Computed values

MnNi4Be2Ga [P4/mmm]; r²SCAN; shear modulus: 104 GPa; Young's modulus: 261 GPa
matlockite-type PrOCl; r2SCAN+rVV10; shear modulus: 42 GPa; Young's modulus: 108 GPa
Al7TiLi8Si8 [F-43m]; r²SCAN; shear modulus: 48 GPa; Young's modulus: 117 GPa
In2FeMnO6 [P-6m2]; r2SCAN+U; shear modulus: 71 GPa; Young's modulus: 190 GPa
AlPtCo6 [R-3m]; r²SCAN; shear modulus: 81 GPa; Young's modulus: 212 GPa
ScInF6 [R-3]; r²SCAN; shear modulus: 23 GPa; Young's modulus: 43 GPa
6H-SiC [P63mc]; r²SCAN; shear modulus: 202.7 GPa; Young's modulus: 469 GPa; vs experiment: shear modulus = 195 GPa (α (mainly 6H), ceramic, hot-pressed, Al-based sintering aid, ultrasonic wave speeds), Young's modulus = 442 GPa (6H, ceramic, 298 K, hot-pressed SiC-N grade, minor sintering additives, about 0.6 wt% O)
Mg3Ca4H14 [P-62m]; r²SCAN; shear modulus: 35 GPa; Young's modulus: 85 GPa